Computed values

| Formula | Case | Method | Remark | Relative energy with respect to the bulk rutile phase (P42/mnm) [meV per cation] | Parent-crystal energy referenced to the bulk P42/mnm rutile phase [meV per cation] |
|---|---|---|---|---|---|
| isolated TiO$_{2}$(001) slab of 2 cation layers cleaved from bulk anatase (I41/amd) | zero adsorbate coverage | r²SCAN on r²SCAN+rVV10 geometries | not checked against measurements; these methods wrongly put other TiO2 phases below rutile | 971.1 | -42.5 |